Simulation summary

TlSbO<sub>3</sub> (#163) was studied in r2SCAN+rVV10, where its ΔH<sub>f</sub> equals -1.43 eV/atom.
Within DFT (r2SCAN), CeK<sub>2</sub>Te<sub>3</sub>O<sub>12</sub> (#166) is found to have a ΔH<sub>f</sub> of -1.69 eV/atom.